Calculated properties

Cs2P2S6 in Immm, orthorhombic; G0W0@r2SCAN (with r2SCAN's spin-orbit coupling added); calculated spin-orbit-corrected G0W0 minimum direct gap: 3.96 eV; lowest direct bandgap relative to the fundamental bandgap (one-shot GW with spin-orbit interaction): 0.00 eV
GaSi3P in Cc, monoclinic; G0W0@r2SCAN (with r2SCAN's spin-orbit coupling added); calculated spin-orbit-corrected G0W0 minimum direct gap: 1.88 eV; lowest direct bandgap relative to the fundamental bandgap (one-shot GW with spin-orbit interaction): 0.53 eV
Na2GeAs2 in Ibam, orthorhombic; G0W0@r2SCAN (with r2SCAN's spin-orbit coupling added); calculated spin-orbit-corrected G0W0 minimum direct gap: 1.57 eV; lowest direct bandgap relative to the fundamental bandgap (one-shot GW with spin-orbit interaction): 0.27 eV
dilead trioxide in R-3, rhombohedral; G0W0@r2SCAN (with r2SCAN's spin-orbit coupling added); calculated spin-orbit-corrected G0W0 minimum direct gap: 3.10 eV; lowest direct bandgap relative to the fundamental bandgap (one-shot GW with spin-orbit interaction): 0.34 eV
NaLi3Zn2I8 in P-4, tetragonal; G0W0@r2SCAN (with r2SCAN's spin-orbit coupling added); calculated spin-orbit-corrected G0W0 minimum direct gap: 5.40 eV; lowest direct bandgap relative to the fundamental bandgap (one-shot GW with spin-orbit interaction): 0.00 eV
aurous sulfate in I41/a, tetragonal; G0W0@r2SCAN (with r2SCAN's spin-orbit coupling added); calculated spin-orbit-corrected G0W0 minimum direct gap: 3.64 eV; lowest direct bandgap relative to the fundamental bandgap (one-shot GW with spin-orbit interaction): 0.00 eV
NbVO5 in Cc, monoclinic; G0W0@r2SCAN (with r2SCAN's spin-orbit coupling added); calculated spin-orbit-corrected G0W0 minimum direct gap: 4.11 eV; lowest direct bandgap relative to the fundamental bandgap (one-shot GW with spin-orbit interaction): 0.15 eV
strontium zirconium trioxide in Pnma, orthorhombic; G0W0@r2SCAN (with r2SCAN's spin-orbit coupling added); calculated spin-orbit-corrected G0W0 minimum direct gap: 5.96 eV; lowest direct bandgap relative to the fundamental bandgap (one-shot GW with spin-orbit interaction): 0.03 eV
Cs2LiVO4 in Pmn21, orthorhombic; G0W0@r2SCAN (with r2SCAN's spin-orbit coupling added); calculated spin-orbit-corrected G0W0 minimum direct gap: 6.62 eV; lowest direct bandgap relative to the fundamental bandgap (one-shot GW with spin-orbit interaction): 0.00 eV
Ca3In2P4 in Pnnm; G0W0@r2SCAN (with r2SCAN's spin-orbit coupling added); calculated spin-orbit-corrected G0W0 minimum direct gap: 1.68 eV; lowest direct bandgap relative to the fundamental bandgap (one-shot GW with spin-orbit interaction): 0.00 eV
hexaindium heptasulfide in P21/m, monoclinic; G0W0@r2SCAN (with r2SCAN's spin-orbit coupling added); calculated spin-orbit-corrected G0W0 minimum direct gap: 1.07 eV; lowest direct bandgap relative to the fundamental bandgap (one-shot GW with spin-orbit interaction): 0.00 eV
BiCdO2I in Cmcm, orthorhombic; G0W0@r2SCAN (with r2SCAN's spin-orbit coupling added); calculated spin-orbit-corrected G0W0 minimum direct gap: 2.70 eV; lowest direct bandgap relative to the fundamental bandgap (one-shot GW with spin-orbit interaction): 0.00 eV
tetragonal spinel LiZnNbO4 in P4322; G0W0@r2SCAN (with r2SCAN's spin-orbit coupling added); calculated spin-orbit-corrected G0W0 minimum direct gap: 5.22 eV; lowest direct bandgap relative to the fundamental bandgap (one-shot GW with spin-orbit interaction): 0.20 eV
MgIn2Te4 in I-4; G0W0@r2SCAN (with r2SCAN's spin-orbit coupling added); calculated spin-orbit-corrected G0W0 minimum direct gap: 2.10 eV; lowest direct bandgap relative to the fundamental bandgap (one-shot GW with spin-orbit interaction): 0.00 eV
TeO2 in P212121; G0W0@r2SCAN (with r2SCAN's spin-orbit coupling added); calculated spin-orbit-corrected G0W0 minimum direct gap: 4.56 eV; lowest direct bandgap relative to the fundamental bandgap (one-shot GW with spin-orbit interaction): 0.10 eV
CsSnAsF6 in R3m; G0W0@r2SCAN (with r2SCAN's spin-orbit coupling added); calculated spin-orbit-corrected G0W0 minimum direct gap: 7.36 eV; lowest direct bandgap relative to the fundamental bandgap (one-shot GW with spin-orbit interaction): 0.00 eV
brannerite-type MgV2O6 in C2/m; G0W0@r2SCAN (without spin-orbit coupling, for such light atoms); calculated spin-orbit-corrected G0W0 minimum direct gap: 4.35 eV; lowest direct bandgap relative to the fundamental bandgap (one-shot GW with spin-orbit interaction): 0.00 eV
KGeIO6 in P312, trigonal; G0W0@r2SCAN (with r2SCAN's spin-orbit coupling added); calculated spin-orbit-corrected G0W0 minimum direct gap: 5.84 eV; lowest direct bandgap relative to the fundamental bandgap (one-shot GW with spin-orbit interaction): 0.13 eV
lead(II) selenite in P21/m, monoclinic; G0W0@r2SCAN (with r2SCAN's spin-orbit coupling added); calculated spin-orbit-corrected G0W0 minimum direct gap: 4.39 eV; lowest direct bandgap relative to the fundamental bandgap (one-shot GW with spin-orbit interaction): 0.00 eV
TlGaO2 in R32, rhombohedral; G0W0@r2SCAN (with r2SCAN's spin-orbit coupling added); calculated spin-orbit-corrected G0W0 minimum direct gap: 4.01 eV; lowest direct bandgap relative to the fundamental bandgap (one-shot GW with spin-orbit interaction): 0.12 eV
CsLiO in Cmce, orthorhombic; G0W0@r2SCAN (with r2SCAN's spin-orbit coupling added); calculated spin-orbit-corrected G0W0 minimum direct gap: 4.34 eV; lowest direct bandgap relative to the fundamental bandgap (one-shot GW with spin-orbit interaction): 0.00 eV
defect chalcopyrite mercury selenogallate; G0W0@r2SCAN (with r2SCAN's spin-orbit coupling added); calculated spin-orbit-corrected G0W0 minimum direct gap: 1.97 eV; lowest direct bandgap relative to the fundamental bandgap (one-shot GW with spin-orbit interaction): 0.00 eV
PbNb2O6 in P-3; G0W0@r2SCAN (with r2SCAN's spin-orbit coupling added); calculated spin-orbit-corrected G0W0 minimum direct gap: 4.17 eV; lowest direct bandgap relative to the fundamental bandgap (one-shot GW with spin-orbit interaction): 0.21 eV
AgPbF3 in R3c, rhombohedral; G0W0@r2SCAN (with r2SCAN's spin-orbit coupling added); calculated spin-orbit-corrected G0W0 minimum direct gap: 5.12 eV; lowest direct bandgap relative to the fundamental bandgap (one-shot GW with spin-orbit interaction): 0.21 eV
LiBi2NbO6 in R3, rhombohedral; G0W0@r2SCAN (with r2SCAN's spin-orbit coupling added); calculated spin-orbit-corrected G0W0 minimum direct gap: 4.02 eV; lowest direct bandgap relative to the fundamental bandgap (one-shot GW with spin-orbit interaction): 0.06 eV
Ac3ScO6 in P21/c, monoclinic; G0W0@r2SCAN (with r2SCAN's spin-orbit coupling added); calculated spin-orbit-corrected G0W0 minimum direct gap: 5.64 eV; lowest direct bandgap relative to the fundamental bandgap (one-shot GW with spin-orbit interaction): 0.00 eV
CsNaSb2Se4 in P2/c, monoclinic; G0W0@r2SCAN (with r2SCAN's spin-orbit coupling added); calculated spin-orbit-corrected G0W0 minimum direct gap: 2.16 eV; lowest direct bandgap relative to the fundamental bandgap (one-shot GW with spin-orbit interaction): 0.03 eV
SrGa2SbH2 in Cm, monoclinic; G0W0@r2SCAN (with r2SCAN's spin-orbit coupling added); calculated spin-orbit-corrected G0W0 minimum direct gap: 1.31 eV; lowest direct bandgap relative to the fundamental bandgap (one-shot GW with spin-orbit interaction): 0.00 eV
barium zirconium oxide in Imma, orthorhombic; G0W0@r2SCAN (with r2SCAN's spin-orbit coupling added); calculated spin-orbit-corrected G0W0 minimum direct gap: 5.22 eV; lowest direct bandgap relative to the fundamental bandgap (one-shot GW with spin-orbit interaction): 0.00 eV
KScTe2 in R-3m; G0W0@r2SCAN (with r2SCAN's spin-orbit coupling added); calculated spin-orbit-corrected G0W0 minimum direct gap: 2.44 eV; lowest direct bandgap relative to the fundamental bandgap (one-shot GW with spin-orbit interaction): 0.61 eV
K2TlAsS3 in P213, cubic; G0W0@r2SCAN (with r2SCAN's spin-orbit coupling added); calculated spin-orbit-corrected G0W0 minimum direct gap: 3.75 eV; lowest direct bandgap relative to the fundamental bandgap (one-shot GW with spin-orbit interaction): 0.10 eV
trilithium arsenide in P63/mmc, hexagonal; G0W0@r2SCAN (with r2SCAN's spin-orbit coupling added); calculated spin-orbit-corrected G0W0 minimum direct gap: 2.92 eV; lowest direct bandgap relative to the fundamental bandgap (one-shot GW with spin-orbit interaction): 1.24 eV